DFT results

When Au4 Sc1 V1 in P4/mmm is calculated with DFT (PBEsol) (remark: without LO-TO splitting), the highest optical phonon frequency at Γ is 247 cm⁻¹.
When Hf1 N4 Ti1 Zr2 in C2/m is calculated with DFT (r2SCAN), the mean atomic volume is 11 Å³/atom.
We ran DFT (r2SCAN) on the (10-10) surface plane of Ni1 Po1 in P63/mmc (3.6 Å thick) and found that its surface energy σ is 0.5 J m-2.
We ran MS-PBEl on Ga1 In2 Se1 Te2 in Imm2 (remark: doubtful: it includes the strain energy of another functional's geometry) and found that its E_form is -0.3 eV/atom.
We ran DFT (r2SCAN) on a (001) slab of Cd1 F6 Hf1 (~8 Å thick, outermost F replaced by H) and found that its E_vac − E_CBM is 4.1 eV.
When the (100) surface plane of In3 Sc1 Zr2 in Cmmm (4.4 Å thick) is calculated with HSE12+SOC, the theoretical bandgap is 0.0 eV.
When Ta substituting for W (site 1 of 2) in SnW2MoS8 in Pmm2 (1 in 4) is calculated with r²SCAN+D3(BJ), the D(E) averaged from about 0.4 eV below to about 0.4 eV above EF is 0.271 states/eV per atom.
When Br substituting for S (site 2 of 2) in Y6As2PS3 in P-1 (1 in 9) is calculated with DFT (PBEsol), the D(E) averaged from about 0.4 eV below to about 0.4 eV above EF is 0.328 states/eV per atom.
We ran WC on the (001) surface plane of N4 Y1 Zr4 in I4/m (6.8 Å thick) and found that its D(E) averaged from about 0.2 eV below to about 0.2 eV above EF is 0.364 states/eV per atom.
We ran r²SCAN+SOC on the (001) surface plane of Rh2 W1 in I41/amd (11.5 Å thick) and found that its surface energy σ is 3.3 J m-2.
We ran hybrid DFT (HSE06) on the (001) surface plane of Ni1 Si2 V2 in C2/m (15.2 Å thick) and found that its theoretical bandgap is 0.0 eV.
We ran rev-vdW-DF2 on GaTeSiAs in P3m1 and found that its Voigt–Reuss–Hill shear modulus is 18.55 GPa, its E_Hill is 45.76 GPa, its second-order elastic constant C11 is 99.53 GPa, its second-order elastic constant C12 is 22.58 GPa and its second-order elastic constant C13 is 16.61 GPa.
We ran MACE-MPA-0 (machine-learned potential) on a substitutional indium impurity at the copper site (In_Cu) in stannite Cu2HgSiTe4 (1 of 8 replaced) and found that its substitutional energy is 0.4 eV.
When Fr2 I3 K1 in P-3m1 is calculated with DFT (r2SCAN), the theoretical bandgap is 4.0 eV.
When the (0001) surface plane of Al2 Co1 Fe4 in R-3m (17.3 Å thick) is calculated with DFT (PBEsol), the theoretical bandgap is 0.0 eV.
We ran DFT (PBEsol) on a neutral lithium interstitial defect (Li_i) in O5 Ta2 in Cmmm (28-site supercell, all Δμ = 0 relative to the elemental phases) and found that its formation enthalpy is -1.4 eV.